DFT results

Compound, Method, Remark, Reaction energy (each species adsorbed separately) [eV]
the reaction PO* → O* + P* on Ru(0001), optB88-vdW//rev-vdW-DF2, not checked against measurements, -0.81